SrB2PtO6 in R-3, -3.6% biaxial strain in the (0001) plane / DFT-LDA / orientationally averaged effective hole mass (harmonic average): 2.129 m_0 / E(ε) − E(0): 19.90 meV per atom / average in-plane stress (tensile positive): -8.008 GPa